| crystal | space group | system | method | substitution energy [eV] |
|---|---|---|---|---|
| HfMoSb4 | Cm | As on the Sb site (next to 3 Hf and 2 Mo), on 1 of 32 sublattice sites | PBEsol | -0.20 |
| W2TiMoS8 | P3m1 | Bi on the Mo site, on 1 of 4 sublattice sites | r2SCAN+rVV10+SOC | 6.75 |
| CaNi3Si2 | P6/mmm | Zr on the Ca site, on 1 of 6 sublattice sites | r2SCAN+rVV10 | -0.47 |
| SrAgSi | I-4m2 | Zn substituting for Ag, 1 in 10 | r2SCAN | -0.25 |